At the r2SCAN meta-GGA level, Y₃Mg₃AuAl₂ (space group P-62m, no. 189) shows a bulk elastic modulus of 66 GPa.
At the r2SCAN meta-GGA level, La₂MgNi₃Ga₄ (space group P-4m2, no. 115) shows a bulk elastic modulus of 90 GPa.
At the r2SCAN+rVV10 level, Er₅Sb₃ (space group P6₃/mcm, no. 193) shows a bulk elastic modulus of 77 GPa.
According to r2SCAN meta-GGA, Ca2N2S (space group C2/c) has a bulk elastic modulus of 64 GPa.